According to DFT-r2SCAN, Y3HfN4 [R-3m] has a density of 7.59 g/cm³, an energy above competing phases of 15 meV/atom, a cohesive energy of 6.70 eV/atom and a states at Fermi level of 0.15 per eV per atom.
According to r2SCAN+rVV10, InAsTe3 [P2_1/m, No. 11] has a density of 6.30 g/cm³, an energy above competing phases of 25 meV/atom and a cohesive energy of 2.82 eV/atom.
At the r2SCAN+U level, mullite-type SmMn2O5 shows a density of 6.22 g/cm³ and an energy above competing phases of -81 meV/atom. Experiment gives it a density of 6.25 g/cm³ (X-ray).
At the DFT-r2SCAN level, TiNb3Sn2C2 [P3m1, No. 156] shows a density of 7.79 g/cm³, an energy above competing phases of 1 meV/atom, a cohesive energy of 6.28 eV/atom and a states at Fermi level of 0.44 per eV per atom.
At the r2SCAN+rVV10 level, Pb2ZnO2Cl2 [C2/m, No. 12] shows a density of 7.00 g/cm³, an energy above competing phases of 6 meV/atom and a cohesive energy of 3.81 eV/atom.
At the DFT-r2SCAN level, YSc2S3 [P-3m1, No. 164] shows a density of 4.05 g/cm³, an energy above competing phases of 23 meV/atom, a cohesive energy of 5.65 eV/atom and a states at Fermi level of 0.49 per eV per atom.
At the r2SCAN+rVV10 level, NdNb2O6F [Imma] shows a density of 5.20 g/cm³ and an energy above competing phases of 91 meV/atom.
According to DFT-r2SCAN, W3P [I-42m, No. 121] has a density of 16.63 g/cm³, an energy above competing phases of 104 meV/atom, a cohesive energy of 6.93 eV/atom and a states at Fermi level of 0.57 per eV per atom.
At the DFT-r2SCAN level, PbNd4Te3 [I4/mmm, No. 139] shows a density of 7.41 g/cm³, an energy above competing phases of -5 meV/atom and a states at Fermi level of 0.41 per eV per atom.
At the DFT-PBEsol level, Nb3Ge2 [P4/mbm, No. 127] shows a density of 8.59 g/cm³, an energy above competing phases of 43 meV/atom and a states at Fermi level of 0.68 per eV per atom.
At the DFT-r2SCAN level, HfNiIr2 [P4/mmm, No. 123] shows a density of 17.75 g/cm³, an energy above competing phases of 13 meV/atom, a cohesive energy of 7.04 eV/atom and a states at Fermi level of 0.64 per eV per atom.
According to DFT-r2SCAN, Hf3GeO8 [I-42m, No. 121] has a density of 9.43 g/cm³, an energy above competing phases of 12 meV/atom and a cohesive energy of 7.11 eV/atom.
According to DFT-PBEsol, Ni7PtSi8 [P-1, No. 2] has a density of 7.05 g/cm³, an energy above competing phases of 6 meV/atom and a states at Fermi level of 0.27 per eV per atom.
According to r2SCAN+rVV10, MgIn2N2 [R-3m, No. 166] has a density of 6.50 g/cm³, an energy above competing phases of 0 meV/atom and a cohesive energy of 3.74 eV/atom.
At the r2SCAN+rVV10 level, Bi2SbTe3 [P-3m1, No. 164] shows a density of 7.44 g/cm³, an energy above competing phases of 8 meV/atom, a cohesive energy of 2.76 eV/atom and a states at Fermi level of 0.02 per eV per atom.
According to r2SCAN+rVV10, Y4Al2O9 [P21/c] has a density of 4.55 g/cm³, an energy above competing phases of 39 meV/atom and a cohesive energy of 7.11 eV/atom. When it is measured, the density is 4.497 g/cm³ (ceramic, 99.5% dense, spark plasma sintered at 1800 C, Archimedes).